- clean Ru(0001), reaction [C5H5N]* + Ru(tmm)(CO)3 → [C5H5N]Ru(tmm)(CO)2* + CO (Ru(tmm)(CO)3 = tricarbonyl(trimethylenemethane)ruthenium) at a full inhibitor layer of pyridine (bound by pyridine → pyridine*; 2.5 per nm²), lateral cell area 1.57 nm², under 10 Pa of gas: transition-state theory on optB88-vdW//r²SCAN+rVV10 (remark: not checked against measurements; an unconfirmed saddle; with estimated vibrations) common logarithm of the net per-site reaction rate in s⁻¹ at 150 °C, competition from other reactions ignored -13.3, common logarithm of the net per-site reaction rate in s⁻¹ at 250 °C, competition from other reactions ignored -11.0, common logarithm of the net per-site reaction rate in s⁻¹ at 350 °C, competition from other reactions ignored -9.4
- methylated a-SiO2 representing SiOCH, with surface densities of 2.8 nm⁻² for Si-CH3 and 1.4 nm⁻² for OH, reaction O-H* + CoCp(CO)2 → O-Co(CO)2* + CpH (CoCp(CO)2 = dicarbonyl(cyclopentadienyl)cobalt), lateral cell area: 1.45 nm²: r²SCAN+rVV10 (remark: not checked against measurements; one patch of a glass that a learned potential made; the slab may have a lower form) adsorbed-product state energy with respect to the isolated reactants 0.80 eV
- H-terminated Si(100)-(2×1), one H per surface dimer atom, reaction hexyne → C6H10* (in which the surface's Si-Si bond parts; hexyne = 3-hexyne), lateral cell area: 1.18 nm²: HSE06-D3(BJ)//r²SCAN+rVV10 (remark: r2SCAN+rVV10 missed its lab check on barriers) activation barrier from the adsorbed state 1.83 eV, apparent activation energy relative to the separated reactants 1.36 eV
- zinc-blende InP (F-43m), Ti on In's site, in its lowest form at each charge: DD-r²SCAN relaxation volume in charge state +1 with the Fermi level at the valence band maximum -6.1 Å3, relaxation volume in charge state +1 with the Fermi level at the conduction band minimum 8.0 Å3, slope of defect formation energy vs. (001) biaxial tensile strain, charge state +1, Fermi level at VBM 24 meV/%, slope of defect formation energy vs. tensile strain, uniaxial stress along [110], charge +1, Fermi level at the valence band edge 12 meV/%
- the gas-phase dissociative ionization e⁻ + Se(SiH3) → Se + SiH3⁺ + 2 e⁻: ωB97M-V//ωB97X-D3(BJ) (remark: not checked against measurements) 0 K thermochemical threshold energy 11.16 eV
- the reaction Mo(C6H6)(CO)3(g) → Mo(s) + C6H6(g) + 3 CO(g): CCSD(T) with measured sublimation enthalpies enthalpy change of the reaction at 298 K 0.75 eV
- amorphous HfO2 surface with an OH density of 6.7 nm⁻², reaction O-H* + HfCp2Cl2 → O-Hf(C5H5)2Cl* + HCl (HfCp2Cl2 = dichlorobis(cyclopentadienyl)hafnium) at a full inhibitor layer of aniline (bound by aniline + OH* → C6H6N* + H2O; 4.2 per nm²), less one molecule per cell,, lateral cell area 1.19 nm², under 10 Pa of gas: transition-state theory on r²SCAN+rVV10 (remark: not checked against measurements; from a constrained structure, not a true saddle; one patch of a glass that a learned potential made; with estimated vibrations) log10 of the attempt frequency for reaction from the adsorbed state in s⁻¹ at 250 °C 13.4, log10 of the first-order rate constant for reaction of the adsorbed species, in s⁻¹, at 250 °C -2.8
- free pair of neutral yttrium and tungsten atoms, head-on approach along the lowest potential curve found, at the stated c.m. energy: scalar-relativistic MP2 (remark: not checked against measurements; lacks spin-orbit coupling, which matters here; far from CCSD(T), as second order isn't enough) r_min at 3 eV 1.732 Å, r_min at 10 eV 1.583 Å, r_min at 30 eV 1.404 Å